Computed values

We ran r2SCAN on the (11-20) surface of La3NiAlS7 (P63) (ending in half a plane of S over half a plane of Ni2Al2S2, half a plane of S and La) and found that its outer atoms move out from slab middle (S) is -0.62 Å.

We ran r2SCAN+rVV10 on InTe<sub>2</sub>Se(001) (P2<sub>1</sub>/m, #11) (terminated by Te over Te and In) and found that its outer atoms move out from slab middle (Te) is 0.00 Å.

We ran r2SCAN on a (010)-oriented surface of Ca<sub>2</sub>(Se<sub>2</sub>O<sub>5</sub>)(SeO<sub>3</sub>) (P-1, #2) (terminated by O over O, Se and Se) and found that its outer atoms move out from slab middle (O) is -1.17 Å.

We ran r2SCAN on a (11-2)-oriented surface of malayaite (CaSnSiO<sub>5</sub>) (terminated by O over O and O) and found that its outer atoms move out from slab middle (O) is -0.63 Å.

When Ca<sub>2</sub>IrO<sub>4</sub>(010) (Cmmm, #65) (terminated by half a layer of IrO<sub>2</sub> over O) is calculated with r2SCAN, the outer atoms move out from slab middle (O) is -0.03 Å and the outer atoms move out from slab middle (Ir) is -0.12 Å.

We ran r2SCAN on InSiO<sub>3</sub>(0001) (P-31m, #162) (terminated by In over 3 O) and found that its outer atoms move out from slab middle (In) is 0.02 Å.

We ran r2SCAN+rVV10 on Ag<sub>2</sub>SnTeSe<sub>2</sub>(110) (Cmc2<sub>1</sub>, #36) (terminated by AgSnTeSe over Ag) and found that its outer atoms move out from slab middle (Sn) is -0.66 Å, its outer atoms move out from slab middle (Te) is 0.41 Å, its outer atoms move out from slab middle (Ag) is -0.77 Å and its outer atoms move out from slab middle (Se) is -0.06 Å.

When Ba<sub>2</sub>Cd(HPO<sub>4</sub>)<sub>2</sub>(H<sub>2</sub>PO<sub>4</sub>)<sub>2</sub>(100) (P2<sub>1</sub>/c, #14) (terminated by HO (out of HO<sub>2</sub>) over H, half a layer of O, half a layer of O, P, O (out of HO<sub>2</sub>) and H) is calculated with r2SCAN, the outer atoms move out from slab middle (H) is 0.29 Å and the outer atoms move out from slab middle (O) is -0.13 Å.

We ran r2SCAN on the (20-1) surface of Mg2TaN3 (C2/c) (ending in Mg2TaN3 over Mg2TaN3) and found that its outer atoms move out from slab middle (N) is 0.02 Å, its outer atoms move out from slab middle (Mg) is 0.01 Å and its outer atoms move out from slab middle (Ta) is -0.14 Å.

When Pt<sub>3</sub>CuAg<sub>2</sub>(10-10) (P-3m1, #164) (terminated by PtAg over PtCu) is calculated with r2SCAN, the outer atoms move out from slab middle (Pt) is -0.18 Å and the outer atoms move out from slab middle (Ag) is -0.04 Å.

We ran r2SCAN+rVV10 on the (10-14) surface of rhombohedral SbI3 (R-3) (ending in I (out of SbI2) over half a plane of I, SbI (out of SbI2) and SbI2) and found that its outer atoms move out from slab middle (I) is 0.04 Å.

When the (110) surface of Ag2HgI4 (I-4) (ending in half a plane of AgI2 over I) is calculated with r2SCAN+rVV10, the outer atoms move out from slab middle (Ag) is -0.38 Å.

When Ag<sub>3</sub>Co(CN)<sub>6</sub>(10-10) (P-31m, #162) (terminated by half a layer of Ag over 2 N) is calculated with r2SCAN, the outer atoms move out from slab middle (Ag) is -0.50 Å.

We ran r2SCAN+rVV10 on K<sub>3</sub>Os(SO<sub>2</sub>)(CN)<sub>4</sub>·H<sub>2</sub>O(010) (P-1, #2) (terminated by ONH over H) and found that its outer atoms move out from slab middle (N) is 0.18 Å, its outer atoms move out from slab middle (H) is 0.07 Å and its outer atoms move out from slab middle (O) is -0.43 Å.

We ran r2SCAN on the (114) surface of La4ZnGa3 (I4/mmm) (ending in La4ZnGa3 over La4ZnGa3) and found that its outer atoms move out from slab middle (Ga) is -0.03 Å, its outer atoms move out from slab middle (La) is 0.03 Å and its outer atoms move out from slab middle (Zn) is -0.11 Å.

When YPSe<sub>3</sub>S(010) (P-1, #2) (terminated by half a layer of S over Y) is calculated with r2SCAN+rVV10, the outer atoms move out from slab middle (S) is -0.31 Å.

When Ni<sub>5</sub>Sb<sub>2</sub>(100) (C2/m, #12) (terminated by half a layer of Ni over NiSb, NiSb, 2 Ni and 2 Ni) is calculated with r2SCAN, the outer atoms move out from slab middle (Ni) is -0.27 Å.

We ran r2SCAN on the (10-10) surface of LaScCu2Si2 (P-3m1) (ending in half a plane of LaSc over CuSi) and found that its outer atoms move out from slab middle (La) is -0.22 Å and its outer atoms move out from slab middle (Sc) is -0.17 Å.

When BaV<sub>3</sub>O<sub>8</sub>(001) (P2<sub>1</sub>/m, #11) (terminated by O over O and V) is calculated with r2SCAN+U, the outer atoms move out from slab middle (O) is 0.05 Å.

When Ba<sub>2</sub>ZnTeO<sub>6</sub>(111) (Fm-3m, #225) (terminated by half a layer of Zn over BaO<sub>3</sub>) is calculated with r2SCAN, the outer atoms move out from slab middle (Zn) is -0.72 Å.

We ran r2SCAN on Y<sub>3</sub>CuSnS<sub>7</sub>(11-20) (P6<sub>3</sub>, #173) (terminated by half a layer of Cu<sub>2</sub>Sn<sub>2</sub>S<sub>2</sub> over YS<sub>2</sub>) and found that its outer atoms move out from slab middle (Cu) is -0.77 Å, its outer atoms move out from slab middle (Sn) is -0.63 Å and its outer atoms move out from slab middle (S) is 0.17 Å.

When Rb<sub>2</sub>CrO<sub>4</sub>(001) (Pnma, #62) (terminated by Rb over 2 O) is calculated with r2SCAN, the outer atoms move out from slab middle (Rb) is -0.13 Å.

When NiMoO<sub>4</sub>(110) (Cmcm, #63) (terminated by O over Mo and 3 O) is calculated with r2SCAN+U, the outer atoms move out from slab middle (O) is -0.10 Å.

When MnIr<sub>8</sub>(100) (I4/mmm, #139) (terminated by half a layer of MnIr<sub>2</sub> over 3 Ir) is calculated with r2SCAN, the outer atoms move out from slab middle (Mn) is -0.03 Å and the outer atoms move out from slab middle (Ir) is -0.19 Å.